DFT results

Compound & System & Method & Remark & Result \\
\hline
pristine (100) surface of TiN & reaction [C5H7O2]* + TiCl4 → Cl* + [C5H7O2]TiCl3* at a full inhibitor layer of acetylacetone (enol) (bound by Hacac → C5H7O2* + ½ H2; 3.4 per nm²), less one molecule per cell,, 1.78 nm² cell, gas at 10 Pa & transition-state theory on r2SCAN+rVV10 & not checked against measurements; from a constrained structure, not a true saddle; the adsorbed precursor is ionized, so this holds only at about one per cell; the product can fall back, so it assumes a further step that takes 1 s; with estimated vibrations & log10 of the net rate per site in s⁻¹, ignoring competing reactions (150 °C) 2.3; log10 of the net rate per site in s⁻¹, ignoring competing reactions (250 °C) -0.7; log10 of the net rate per site in s⁻¹, ignoring competing reactions (350 °C) -2.7 \\
methylated amorphous SiO2 (a model of SiOCH), with 2.8 Si-CH3 and 1.4 OH per nm² & reaction O-[C4H12NSi]* + Ru(EtCp)2 → O-Ru(EtCp)* + [C4H12NSi]EtCp (Ru(EtCp)2 = bis(ethylcyclopentadienyl)ruthenium) at a full inhibitor layer of bis(dimethylamino)dimethylsilane (bound by SiMe2(NMe2)2 + H* → SiC4H12N* + C2H7N; 0.7 per nm²), 1.45 nm² cell, gas at 10 Pa & transition-state theory on HSE06-D3(BJ)//r2SCAN+rVV10 & not checked against measurements; a higher saddle may lie on the way; from a constrained structure, not a true saddle; one patch of a glass that a learned potential made; the slab may have a lower form; with estimated vibrations & log10 of the net rate per site in s⁻¹, ignoring competing reactions (150 °C) -41.0; log10 of the net rate per site in s⁻¹, ignoring competing reactions (250 °C) -33.4; log10 of the net rate per site in s⁻¹, ignoring competing reactions (350 °C) -28.2 \\
bare W(110) & reaction [C11H19O2]* + HfCp(NMe2)3 → NMe2* + [C11H19O2]Hf(C5H5)(NMe2)2* (HfCp(NMe2)3 = (cyclopentadienyl)tris(dimethylamido)hafnium) at a full inhibitor layer of 2,2,6,6-tetramethyl-3,5-heptanedione (enol) (bound by Hthd → C11H19O2* + ½ H2; 1.3 per nm²), 1.48 nm² cell, gas at 10 Pa & transition-state theory on optB88-vdW//r2SCAN+rVV10 & not checked against measurements; from a constrained structure, not a true saddle; the final products' energy is unknown; with estimated vibrations & log10 of the net rate per site in s⁻¹, ignoring competing reactions (150 °C) -70.7; log10 of the net rate per site in s⁻¹, ignoring competing reactions (250 °C) -58.6; log10 of the net rate per site in s⁻¹, ignoring competing reactions (350 °C) -50.3 \\
bare (0001) face of ruthenium & reaction RuCp2 → C10H9Ru* + H* (by C-H scission; RuCp2 = bis(cyclopentadienyl)ruthenium) at a full inhibitor layer of butanal (bound by butanal → C4H7O* + ½ H2; 3.8 per nm²), 1.57 nm² cell, gas at 10 Pa & transition-state theory on optB88-vdW//r2SCAN+rVV10 & not checked against measurements; assumes that the H is carried off; the inhibitors move aside, over an unknown barrier; with estimated vibrations & log10 of the net rate per site in s⁻¹, ignoring competing reactions (150 °C) -11.1; log10 of the net rate per site in s⁻¹, ignoring competing reactions (250 °C) -9.1; log10 of the net rate per site in s⁻¹, ignoring competing reactions (350 °C) -7.6 \\
amorphous Al$_{2}$O$_{3}$ with 7.2 OH/nm² & reaction O-[C3H9Si]* + MoO2Cl2 → O-MoO2Cl* + [C3H9Si]Cl at a full inhibitor layer of hexamethyldisilazane (bound by SiMe3(NHSiMe3) + H* → SiC3H9* + SiC3H11N; 2.7 per nm²), less one molecule per cell,, 1.11 nm² cell, gas at 10 Pa & transition-state theory on r2SCAN+rVV10 & not checked against measurements; one patch of a glass that a learned potential made; the slab has a lower form; with estimated vibrations & log10 of the net rate per site in s⁻¹, ignoring competing reactions (250 °C) -4.1; log10 of the net rate per site in s⁻¹, ignoring competing reactions (400 °C) -3.5; log10 of the net rate per site in s⁻¹, ignoring competing reactions (550 °C) -3.2 \\
amorphous HfO$_{2}$ with 6.7 OH/nm² & reaction RuCp2 → Ru(C5H5)* + C5H5* (RuCp2 = bis(cyclopentadienyl)ruthenium), 1.19 nm² cell, gas at 10 Pa & transition-state theory on ωB97M-V//r2SCAN+rVV10 & r2SCAN+rVV10 missed its lab check on sticking probabilities; a higher saddle may lie on the way; a lower path may exist; crowded by its periodic images; one patch of a glass that a learned potential made; the product can fall back, so it assumes a further step that takes 1 s; the saddle covers only part of the step; the saddle may be that of another motion; with estimated vibrations & log10 of the net rate per site in s⁻¹, ignoring competing reactions (150 °C) -26.0; log10 of the net rate per site in s⁻¹, ignoring competing reactions (250 °C) -23.2; log10 of the net rate per site in s⁻¹, ignoring competing reactions (350 °C) -21.7; log10 of the net rate per site in s⁻¹, ignoring competing reactions (450 °C) -20.5 \\
a-Si$_{3}$N$_{4}$ with an areal density of 4.3 per nm² for NH$_{2}$ and 4.3 per nm² for NH & reaction Ru(chd)(CO)3 → Ru(chd)(CO)2* + CO (Ru(chd)(CO)3 = tricarbonyl(1,3-cyclohexadiene)ruthenium) at a full inhibitor layer of acetylacetone (enol) (bound by Hacac + NH2* → C5H7O2* + NH3; 3.4 per nm²), 1.16 nm² cell, gas at 10 Pa & transition-state theory on HSE06-D3(BJ)//r2SCAN+rVV10 & not checked against measurements; from a constrained structure, not a true saddle; its edge-sharing tetrahedra may be unusually reactive; one patch of a glass that a learned potential made; the final products' energy is unknown; the slab has a lower form; with estimated vibrations & log10 of the net rate per site in s⁻¹, ignoring competing reactions (150 °C) -62.1; log10 of the net rate per site in s⁻¹, ignoring competing reactions (250 °C) -50.4; log10 of the net rate per site in s⁻¹, ignoring competing reactions (350 °C) -42.4 \\
amorphous TiO$_{2}$ with 4.1 OH/nm² & reaction O-H* + HfI4 → O-HfI3* + HI, 1.46 nm² cell, gas at 10 Pa & transition-state theory on HSE06-D3(BJ)//r2SCAN+rVV10 & r2SCAN+rVV10 missed its lab check on sticking probabilities; one patch of a glass that a learned potential made & log10 of the net rate per site in s⁻¹, ignoring competing reactions (150 °C) 3.9; log10 of the net rate per site in s⁻¹, ignoring competing reactions (250 °C) 3.9; log10 of the net rate per site in s⁻¹, ignoring competing reactions (350 °C) 3.9; log10 of the net rate per site in s⁻¹, ignoring competing reactions (450 °C) 3.9 \\
bare (110) face of molybdenum & reaction Mo(NtBu)2(NMe2)2 → Mo(NtBu)2(NMe2)* + NMe2* (Mo(NtBu)2(NMe2)2 = bis(tert-butylimido)bis(dimethylamido)molybdenum) at a full inhibitor layer of trimethoxy(propyl)silane (bound by Si(nPr)(OMe)3 → SiC5H13O2* + CH2O* + ½ H2; 2.0 per nm²), 1.54 nm² cell, gas at 10 Pa & transition-state theory on rev-vdW-DF2//r2SCAN+rVV10 & not checked against measurements; a product has no bond to the surface, and might desorb; the inhibitors move aside, over an unknown barrier; the product can fall back, so it assumes a further step that takes 1 s; with estimated vibrations & log10 of the net rate per site in s⁻¹, ignoring competing reactions (150 °C) -30.8; log10 of the net rate per site in s⁻¹, ignoring competing reactions (250 °C) -27.9; log10 of the net rate per site in s⁻¹, ignoring competing reactions (350 °C) -26.5 \\